When the reaction MoO2Cl2 → MoOCl2* + O* on bare cubic TaN(100), distorted (1.54 nm² cell, gas at 10 Pa) is calculated with transition-state theory on rev-vdW-DF2//r2SCAN+rVV10 (remark: this method missed its lab check on sticking probabilities; a higher saddle may lie on the way; a structure isn't fully relaxed; its electronic state is in doubt; other bonds change too; the ideal slab's distortion is peculiar to this cell; the product can fall back, so it assumes a further step that takes 1 s; the product is barely a minimum; the saddle may be that of another motion; with estimated vibrations), the log10 of the net rate per site in s⁻¹, ignoring competing reactions (150 °C) is -14.2, the log10 of the net rate per site in s⁻¹, ignoring competing reactions (250 °C) is -11.4, the log10 of the net rate per site in s⁻¹, ignoring competing reactions (350 °C) is -9.5 and the log10 of the net rate per site in s⁻¹, ignoring competing reactions (450 °C) is -8.1.
We ran LAK on r2SCAN geometries on an O atom (bonded to 2 In and 1 Ga; 2.84 Å from the defect) at interstitial H (charge -1; as H on metal; nearest metals In at 1.9 Å, In at 2.0 Å, In at 3.6 Å, In at 3.7 Å and In at 3.7 Å) in underdense amorphous InGaZnO$_4$ of density 5.53 g/cm³ (remark: such values missed their lab check; a learned potential made the glass; usually not the lowest form at this charge) and found that its quadrupole coupling C_Q of ¹⁷O is 4.50 MHz.
When zirconium-doped HfO$_2$, monoclinic P21/c polymorph, 50% cation-site doping (0 GPa, Hf$_{16}$Zr$_{16}$O$_{64}$ quasirandom supercell, single configuration) is calculated with r2SCAN+rVV10 (remark: not checked against measurements), the Hill bulk modulus is 181 GPa and the Hill shear modulus is 99 GPa.
When a neutral H atom interacting with a neutral Ni atom in vacuum (state: lowest found, energy reference: free atoms) is calculated with scalar-relativistic Hartree-Fock (remark: not checked against measurements), the interaction energy (0.6 Å apart) is 32.31 eV, the interaction energy (0.7 Å apart) is 18.66 eV, the interaction energy (0.8 Å apart) is 11.04 eV, the interaction energy (0.9 Å apart) is 6.516 eV, the interaction energy (1 Å apart) is 3.757 eV and the interaction energy (1.1 Å apart) is 1.931 eV.
When the gas-phase ion-pair formation e⁻ + Me-amd → CH3NC(CH3)N⁺ (rearranged) + CH3⁻ + e⁻ (parent molecule: the neutral radical of the N,N'-dimethylacetamidinato ligand) is calculated with CCSD(T)//ωB97X-D3(BJ) (remark: not checked against measurements), the thermochemical threshold energy at 0 K is 9.83 eV.
When the gas-phase reaction CoCp(CO) + Si(NH2)(OSiH3)3 → CoH(NHSi(OSiH3)3)Cp(CO) (second reactant: a molecular model of an amino group on oxide; surface modeled: silicon oxynitride) is calculated with transition-state theory with Eckart tunneling on r2SCAN-D4//ωB97X-D3(BJ) (remark: not checked against measurements; needs a change of spin, so may be far slower), the log10 of the rate constant in cm³ molecule⁻¹ s⁻¹ (100 °C, singlet path, high-pressure limit) is -21.5, the log10 of the rate constant in cm³ molecule⁻¹ s⁻¹ (200 °C, singlet path, high-pressure limit) is -20.8, the log10 of the rate constant in cm³ molecule⁻¹ s⁻¹ (300 °C, singlet path, high-pressure limit) is -20.3 and the log10 of the rate constant in cm³ molecule⁻¹ s⁻¹ (400 °C, singlet path, high-pressure limit) is -20.0.
When Hf$_{0.5}$Zr$_{0.5}$O$_2$:La,P (6.25 and 6.25 cat%, respectively) in the monoclinic P21/c phase (0 GPa, Hf$_{14}$Zr$_{14}$La$_2$P$_2$O$_{64}$ quasirandom supercell, single configuration) is calculated with LDA (remark: not checked against measurements), the shortest edge of the pseudocubic cell is 5.132 Å, the middle edge of the pseudocubic cell is 5.146 Å and the longest edge of the pseudocubic cell is 5.318 Å.
When BuSH adsorbed on amorphous HfO2 with 6.7 OH per nm² (intact molecule, surface coverage 0.84 nm^-2) is calculated with r2SCAN+rVV10 (remark: one small patch, and a learned potential made the glass), the net Bader charge on the adsorbate is 0.03 e and the vacuum level shift on adsorption is -0.09 eV.
We ran r2SCAN-D4//ωB97X-D3(BJ) on gaseous NiF2 (name: nickel difluoride) (remark: not checked against measurements) and found that its vertical ionization energy is 11.78 eV, its adiabatic ionization energy is 11.67 eV, its vertical electron affinity is 2.04 eV, its adiabatic electron affinity is 2.08 eV and its anion vertical detachment energy is 2.34 eV.
We ran r²SCAN on IrO2 (P42/mnm) (rutile-type structure, in tension along [100], other stresses relaxed) (remark: run without spin, though a magnetic state lies lower at the highest stress) and found that its distance between the Ir-O neighbours that the load stretches most (at 12.5% tensile strain) is 1.994 Å, its distance between the Ir-O neighbours that the load stretches most (at 15% tensile strain) is 2.008 Å, its distance between the Ir-O neighbours that the load stretches most (at 17.5% tensile strain) is 2.024 Å, its distance between the Ir-O neighbours that the load stretches most (at 20% tensile strain) is 2.044 Å, its distance between the Ir-O neighbours that the load stretches most (at 22.5% tensile strain) is 2.068 Å and its distance between the Ir-O neighbours that the load stretches most (at 25% tensile strain) is 2.092 Å.
We ran CCSD(T)//ωB97X-D3(BJ) on the gas-phase ion-pair formation e⁻ + AlH(NEtMe2) → Al(NEtMe2)⁺ + H⁻ + e⁻ (remark: not checked against measurements) and found that its thermochemical threshold energy at 0 K is 7.01 eV.
We ran transition-state theory on r2SCAN+rVV10 on the reaction HfCl4 → HfCl3* + Cl* at a full inhibitor layer of trimethoxy(phenyl)silane (bound by SiPh(OMe)3 → SiC9H13O3* + ½ H2; 1.3 per nm²) on bare W(110) (1.48 nm² cell, gas at 10 Pa) (remark: not checked against measurements; with estimated vibrations) and found that its Arrhenius activation energy of the reaction from the adsorbed state (250 °C) is 0.46 eV, its log10 of the prefactor of the reaction from the adsorbed state in s⁻¹ (250 °C) is 13.1, its log10 of the rate constant of the reaction from the adsorbed state in s⁻¹ (250 °C) is 8.7, its log10 of the reverse rate constant in s⁻¹ (250 °C) is -0.1 and its log10 of the reaction probability per collision (250 °C) is 0.0.
We ran TASK on r2SCAN+rVV10 geometries on a shorted MIM capacitor with a wurtzite AlN(0001) dielectric and W(110) electrodes (single-domain film of 8 cation layers, sharp interfaces, bcc W electrodes strained to the film lattice) (remark: the same calculation in HSE06 missed its lab check) and found that its electron barrier (interface that the polarization points away from) is 2.85 eV, its electron barrier (interface that the polarization points toward) is 3.75 eV, its hole barrier (interface that the polarization points away from) is 3.18 eV and its hole barrier (interface that the polarization points toward) is 2.29 eV.
We ran r2SCAN+rVV10 on the reaction HI(g) → I(surface) + 1/2 H2(g) on I-adsorbed Cu(111) (θ = 4.6 I/nm², initially adsorbate-free surface) (A = 0.66 nm² per surface cell) (remark: this method missed its lab check) and found that its mean reaction energy (from zero up to this coverage) is -2.02 eV.
We ran r²SCAN on interstitial In in amorphous Si$_3$N$_4$ (charge state +2, averaged over the lowest-energy site in each cell) (remark: this method missed its lab check; a learned potential made the glass; the guest binds to a flaw of the glass in some cells) and found that its distance from In to its nearest atom is 2.19 Å.
When the gas-phase ion-pair formation e⁻ + GaCl2(NMe3) → GaCl(NMe3)⁺ + Cl⁻ + e⁻ is calculated with r2SCAN-D4//ωB97X-D3(BJ) (remark: not checked against measurements), the thermochemical threshold energy at 0 K is 6.82 eV.
We ran r²SCAN on Os on Si's site in beta-Si3N4 (P63/m) (net spin 1 μB at charge -3 and 2 μB at charge -4) (remark: one charge is never the lowest (negative U); the spin is unsure; an unsure charge correction; this method missed its lab check) and found that its transition level above valence band (-3/-4) is 4.14 eV and its transition level below conduction band (-3/-4) is 0.85 eV.
When a neutral B atom interacting with a neutral Ca atom in vacuum (state: lowest found, energy reference: free atoms) is calculated with scalar-relativistic CCSD(T) (remark: not checked against measurements), the interaction energy (0.1 Å apart) is 7535.9 eV, the interaction energy (0.125 Å apart) is 5309.6 eV, the interaction energy (0.15 Å apart) is 3940.0 eV, the interaction energy (0.2 Å apart) is 2376.9 eV, the interaction energy (0.25 Å apart) is 1525.0 eV and the interaction energy (0.3 Å apart) is 1017.8 eV.
We ran rev-vdW-DF2 on SnCl$_2$ in the solid state (chain structure, space group Pnma, 4 formula units per primitive cell) and found that its density is 4.021 g/cm³, its shortest lattice constant is 4.382 Å, its middle lattice constant is 7.736 Å and its longest lattice constant is 9.241 Å.
When the reaction Ru(EtCp)(dmpd)* → Ru(EtCp)* + dmpd* on Ru(10-15) (dmpd: 2,4-dimethylpentadienyl) is calculated with r2SCAN+rVV10//rev-vdW-DF2 (remark: this method puts whole depositions too far uphill), the reaction energy (each species adsorbed separately) is -2.72 eV.
When an adsorbed bismuth cluster of 3 atoms on single-layer WSe$_2$ (lowest-energy geometry found, no chemical reaction with the support) is calculated with r2SCAN+rVV10 (remark: this method missed its lab check), the binding energy per atom against isolated adatoms (positive if bound) is 1.40 eV, the energy to detach one atom as an isolated adatom is 2.15 eV and the binding energy per atom against free atoms (positive if bound) is 1.69 eV.
When gaseous AlMeCl (name: chloro(methyl)aluminium) is calculated with CCSD(T)//ωB97X-D3(BJ), the adiabatic ionization energy is 6.95 eV.
We ran ωB97M-V//PBE0-D3(BJ) on gaseous OsO2 and found that its ground-state spin multiplicity is 3.
When the gas-phase dissociation MoOCl(OtBu)⁺ → MoOCl + OtBu⁺ (rearranged) is calculated with ωB97M-V//ωB97X-D3(BJ) (remark: not checked against measurements), the dissociation energy at 0 K is 2.08 eV.
When a free-standing (110) film of 2 cation layers cut from rutile (P42/mnm) TiO2 (bare) is calculated with LDA on r2SCAN+rVV10 geometries (remark: not checked against measurements), the surface energy (mean of both faces) is 0.66 J/m² and the magnitude of the difference between its faces' vacuum levels is 0.00 eV.
When the initial uptake of (2,4-dimethylpentadienyl)(ethylcyclopentadienyl)ruthenium after the inhibitor ethanol (100 Pa; a layer with a one-molecule gap in each cell wherever it stays) on bare TiN(100) versus amorphous SiO2 with 4.1 OH per nm² (precursor at 10 Pa) is calculated with transition-state theory on r2SCAN+rVV10 (no better than guessing on published processes) (remark: this method missed its lab check on sticking probabilities; first steps on ideal surfaces, not a film's selectivity; one patch of a glass that a learned potential made; the slab has a lower form; this approach missed its lab check on selectivity; uptake on SiO2 is rough; uptake on TiN(100) is rough), the log10 of the uptake rate on TiN(100) over that on SiO2 (250 °C) is -31.6 and the log10 of the uptake rate on TiN(100) over that on SiO2 (350 °C) is -27.5.
When a neutral Zr atom interacting with a neutral Mo atom in vacuum (lowest electronic state found, classical scattering, repulsive part of the potential, vs. center-of-mass energy) is calculated with scalar-relativistic r2SCAN (remark: not checked against measurements), the momentum-transfer cross section (at 100 eV) is 4.46 Å², the momentum-transfer cross section (at 300 eV) is 2.99 Å², the momentum-transfer cross section (at 1000 eV) is 1.71 Å² and the momentum-transfer cross section (at 3000 eV) is 0.891 Å².
When an adlayer of EtCp on Al-terminated RuAl(100) (lateral cell area: 1.61 nm²) is calculated with RPBE//rev-vdW-DF2 (remark: not checked against measurements), the mean formation energy per adsorbate (0.6 per nm², against CH4(g) and H2(g)) is 7.63 eV, the mean formation energy per adsorbate (1.2 per nm², against CH4(g) and H2(g)) is 7.64 eV, the mean formation energy per adsorbate (1.9 per nm², against CH4(g) and H2(g)) is 7.69 eV, the mean formation energy per adsorbate (2.5 per nm², against CH4(g) and H2(g)) is 7.70 eV, the mean formation energy per adsorbate (3.1 per nm², against CH4(g) and H2(g)) is 8.07 eV and the mean formation energy per adsorbate (4.3 per nm², against CH4(g) and H2(g)) is 8.61 eV.
When the $\mathrm{Vac_{Si}}$-$\mathrm{B_{Si}}$ associate in zinc-blende SiGe (an ordered alloy, charge -1, Cs symmetry, local vibrational mode: the 2nd highest of 3) is calculated with PBEsol at r2SCAN's lattice (remark: another spin is lower in r2SCAN), the harmonic wavenumber (64-site cell, one k-point) is 537 cm-1.
We ran transition-state theory on ωB97M-V//r2SCAN+rVV10 on the reaction OH* + Si(nBu)(OH)3 → C4H11O3Si* + H2O (Si(nBu)(OH)3 = butyltrihydroxysilane) on methylated amorphous SiO2 (a model of SiOCH), with 2.8 Si-CH3 and 1.4 OH per nm² (1.45 nm² cell, gas at 10 Pa) (remark: r2SCAN+rVV10 missed its lab check on sticking probabilities; one patch of a glass that a learned potential made; the slab may have a lower form; with estimated vibrations) and found that its log10 of the rate constant of the reaction from the adsorbed state in s⁻¹ (250 °C) is -1.6.
We ran RPBE//rev-vdW-DF2 on the reaction 15/16 Mo3Si(s) + SiH3Cl(g) → 9/16 Mo5Si3(s) + 1/4 SiCl4(g) + 3/2 H2(g) (remark: not checked against measurements) and found that its electronic reaction energy is -0.57 eV, its reaction free energy with each gas at 1 bar (200 °C) is -0.91 eV, its reaction free energy with each gas at 1 bar (300 °C) is -0.97 eV and its reaction free energy with each gas at 1 bar (400 °C) is -1.04 eV.
We ran r2SCAN+rVV10 on one He atom in Al$_2$SiO$_5$ glass (one amorphous cell, at its Al3Si2O5 ring bottleneck, nearest atom 1.78 Å from the center in the gas-free matrix, minimum penetrant–matrix distance He–O 2.06 Å) (remark: not checked against measurements; a learned potential made the glass) and found that its barrier to permeation (highest point of the easiest path through the glass, relative to the free gas) is 1.07 eV and its zero-point correction to the barrier to permeation is 0.08 eV.